Simulation summary

Compound; Case; Theory; Remark; Result
gaseous MoCl5(OMe2); name: pentachloro(dimethyl ether)molybdenum; G0W0@ωB97X-D3(BJ)//ωB97X-D3(BJ); not checked against measurements; binding energy of occupied level 25 (counted from the highest, with levels of like energy grouped) 33.4 eV
gaseous CoCl2(PMe3); name: dichloro(trimethylphosphine)cobalt; G0W0@ωB97X-D3(BJ)//ωB97X-D3(BJ); not checked against measurements; "binding energy of occupied level 25 (counted from the highest, with levels of like energy grouped) 14.9 eV; binding energy of occupied level 26 (counted from the highest, with levels of like energy grouped) 15.1 eV; binding energy of occupied level 27 (counted from the highest, with levels of like energy grouped) 15.2 eV; binding energy of occupied level 28 (counted from the highest, with levels of like energy grouped) 15.9 eV; binding energy of occupied level 29 (counted from the highest, with levels of like energy grouped) 15.9 eV; binding energy of occupied level 30 (counted from the highest, with levels of like energy grouped) 16.3 eV"
gaseous Fe(iPr-amd); name: (N,N'-diisopropylacetamidinato)iron; G0W0@ωB97X-D3(BJ)//ωB97X-D3(BJ); "not checked against measurements; a ground state's spin is unsure"; "binding energy of occupied level 25 (counted from the highest, with levels of like energy grouped) 13.9 eV; binding energy of occupied level 26 (counted from the highest, with levels of like energy grouped) 14.0 eV; binding energy of occupied level 27 (counted from the highest, with levels of like energy grouped) 14.3 eV; binding energy of occupied level 28 (counted from the highest, with levels of like energy grouped) 14.7 eV; binding energy of occupied level 29 (counted from the highest, with levels of like energy grouped) 14.8 eV; binding energy of occupied level 30 (counted from the highest, with levels of like energy grouped) 15.1 eV"
gaseous Ir(EtCp)(CO); name: carbonyl(ethylcyclopentadienyl)iridium; G0W0@ωB97X-D3(BJ)//ωB97X-D3(BJ); "not checked against measurements; a ground state's spin is unsure"; "binding energy of occupied level 25 (counted from the highest, with levels of like energy grouped) 20.7 eV; binding energy of occupied level 26 (counted from the highest, with levels of like energy grouped) 22.9 eV; binding energy of occupied level 27 (counted from the highest, with levels of like energy grouped) 25.0 eV; binding energy of occupied level 28 (counted from the highest, with levels of like energy grouped) 27.6 eV; binding energy of occupied level 29 (counted from the highest, with levels of like energy grouped) 33.7 eV"
gaseous CrO2(NEtMe)2; name: bis(ethylmethylamido)dioxochromium; G0W0@ωB97X-D3(BJ)//ωB97X-D3(BJ); not checked against measurements; binding energy of occupied level 25 (counted from the highest, with levels of like energy grouped) 28.0 eV
gaseous FeCp(CO); name: carbonyl(cyclopentadienyl)iron; G0W0@ωB97X-D3(BJ)//ωB97X-D3(BJ); not checked against measurements; binding energy of occupied level 25 (counted from the highest, with levels of like energy grouped) 34.2 eV
gaseous Mn(OH)(acac); name: (acetylacetonato)(hydroxo)manganese; G0W0@ωB97X-D3(BJ)//ωB97X-D3(BJ); not checked against measurements; "binding energy of occupied level 25 (counted from the highest, with levels of like energy grouped) 15.0 eV; binding energy of occupied level 26 (counted from the highest, with levels of like energy grouped) 15.3 eV; binding energy of occupied level 27 (counted from the highest, with levels of like energy grouped) 15.5 eV; binding energy of occupied level 28 (counted from the highest, with levels of like energy grouped) 15.5 eV; binding energy of occupied level 29 (counted from the highest, with levels of like energy grouped) 16.4 eV; binding energy of occupied level 30 (counted from the highest, with levels of like energy grouped) 16.7 eV"
gaseous SiF3(iPr-amd); name: (N,N'-diisopropylacetamidinato)trifluorosilane; G0W0@ωB97X-D3(BJ)//ωB97X-D3(BJ); -; binding energy of occupied level 25 (counted from the highest, with levels of like energy grouped) 19.5 eV
gaseous Mo(iPrCp)H2; name: dihydrido(isopropylcyclopentadienyl)molybdenum; G0W0@ωB97X-D3(BJ)//ωB97X-D3(BJ); not checked against measurements; "binding energy of occupied level 25 (counted from the highest, with levels of like energy grouped) 19.9 eV; binding energy of occupied level 26 (counted from the highest, with levels of like energy grouped) 22.4 eV; binding energy of occupied level 27 (counted from the highest, with levels of like energy grouped) 23.0 eV; binding energy of occupied level 28 (counted from the highest, with levels of like energy grouped) 25.5 eV; binding energy of occupied level 29 (counted from the highest, with levels of like energy grouped) 27.5 eV"
gaseous MoCl3(PMe3)2; name: trichlorobis(trimethylphosphine)molybdenum; G0W0@ωB97X-D3(BJ)//ωB97X-D3(BJ); not checked against measurements; "binding energy of occupied level 25 (counted from the highest, with levels of like energy grouped) 18.5 eV; binding energy of occupied level 26 (counted from the highest, with levels of like energy grouped) 22.8 eV; binding energy of occupied level 27 (counted from the highest, with levels of like energy grouped) 23.1 eV; binding energy of occupied level 28 (counted from the highest, with levels of like energy grouped) 23.1 eV; binding energy of occupied level 29 (counted from the highest, with levels of like energy grouped) 25.0 eV"